DFT results

SrRuPb2O6 [P21/c, monoclinic], (001)-oriented surface, thickness t = 16.6 Å
functional: r2SCAN
density of states within about 0.2 eV of the Fermi level: 0.220 states/eV per atom
spin polarisation near the Fermi level: 52.08 %
largest spin moment on one atom: 1.604 μB

Hf2Ni4ZnAl [P-3m1]
functional: PBEsol
density of states within about 0.2 eV of the Fermi level: 0.654 states/eV per atom

Nb2Co3Cu [Ama2, orthorhombic], (010)-oriented surface, thickness t = 12.3 Å
functional: PBEsol
density of states within about 0.2 eV of the Fermi level: 1.331 states/eV per atom
spin polarisation near the Fermi level: -2.92 %
largest spin moment on one atom: 1.086 μB

fluorite-type dysprosium dihydride
functional: LDA
density of states within about 0.2 eV of the Fermi level: 3.728 states/eV per atom
mean Fermi velocity: 0.505 10⁵ m/s
spin polarisation near the Fermi level: -93.50 %
largest spin moment on one atom: 4.694 μB

HfRh6Al5 [Cmmm, orthorhombic], (010)-oriented surface, thickness t = 12.6 Å
functional: HSE06
density of states within about 0.2 eV of the Fermi level: 0.328 states/eV per atom

Zn2Ga2Al3 [C2/m, monoclinic], (100)-oriented surface, thickness t = 11.4 Å
functional: PBEsol
density of states within about 0.2 eV of the Fermi level: 0.386 states/eV per atom

PdAu2In6 [Immm, orthorhombic], (001)-oriented surface, thickness t = 20.6 Å
functional: PBEsol
density of states within about 0.2 eV of the Fermi level: 0.419 states/eV per atom

Ru3Pt2Ni [Cm, monoclinic], (010)-oriented surface, thickness t = 4.1 Å
functional: HSE06
density of states within about 0.2 eV of the Fermi level: 0.438 states/eV per atom
spin polarisation near the Fermi level: 16.91 %
largest spin moment on one atom: 1.393 μB